Calculated properties

HSE06-D3(BJ)//r²SCAN+rVV10 with a ωB97M-V cluster correction run on amorphous SiO2 with 1.4 × 10¹⁴ free OH groups/cm², etch step (*O)SiF3 + HF(g) + HF(g) → *OH + HF(g) + SiF4(g) (HF breaking the last Si-O back bond, with a second HF as the proton's relay; once the site has reacted with 2 HF), Si site with initial Si-F bond lengths of 1.56, 1.57 and 1.58 Å and Si-O of 1.59 Å, cleavage of the 1.59 Å bond, 1.45 nm² surface cell (remark: not checked against measurements; one patch of a glass that a learned potential made; one site of one small amorphous model; the surface is metastable, as it has a lower form) finished: co-adsorption energy of both molecules before reaction (negative if bound) = -1.21 eV, reaction energy (from the separated reactants to the separated products) = 0.01 eV, reaction energy (from the separated reactants to the adsorbed products, before desorption) = -0.94 eV, desorption energy of both gaseous products = 0.96 eV